According to HSE06-D3(BJ)//r2SCAN+rVV10, the reaction PH2C(CH3)3(g) → PHC(CH3)3* + H* (dissociative adsorption; PHC(CH3)3 goes to the In atom and H to the P atom) at two bonded surface atoms (bare In and bare P) on bare InP(111)A(2×2) slab (1.80 nm² surface cell) (remark: not checked against measurements) has an adsorption energy before reaction (negative if bound) of -0.98 eV and an energy of reaction, from isolated reactants to product of -0.86 eV.
According to rev-vdW-DF2, the band of the O-H stretch of OH bonded to Hf (one mode per cell) at the reacting site before the step O-H* + SiCl4 → O-SiCl3* + HCl on hydroxylated monoclinic HfO2(-111), with 2.3 terminal OH and 2.3 bridging OH per nm² (1.3 nm² cell) has a mean bond distance of the stretching bonds of 0.972 angstrom.
According to PBEsol ΔSCF on HSE06 geometries, an O atom (bonded to 1 H at 0.97 Å and 3 Zr at 2.17 to 2.66 Å; bonded to the added H; 2.0 Å into the amorphous ZrO2 from the interface) at interstitial H (charge +1; 2.4 Å into the amorphous ZrO2 from the interface) in a stack of a-ZrO<sub>2</sub>/a-Al<sub>2</sub>O<sub>3</sub> stack (remark: atoms' shifts narrowly missed their lab check; one small model of the interface) has an O 1s core-level shift relative to the same atom in the defect-free structure of 1.81 eV, an initial-state term of ΔE<sub>B</sub>(O 1s) relative to the same atom in the defect-free model of 1.08 eV and a final-state contribution to the O 1s core-level shift relative to the same atom without the defect of 0.73 eV.
At the DD-r2SCAN level, Sn on In's site next to W on In's site in InGaZnO4 (P2/m) (with its cations ordered, on the In site with 6 O neighbours at a mean 2.19 Å and the In site with 6 O neighbours at a mean 2.19 Å, net spin 1 μB at charge +3 and 2 μB at charge +2, in a metastable form at charge +3) (remark: the pair isn't bound at some charges; such values missed their lab check) shows a photoluminescence linewidth at 0 K for recombination of a valence-band hole with the defect in charge state +2 of 0.48 eV.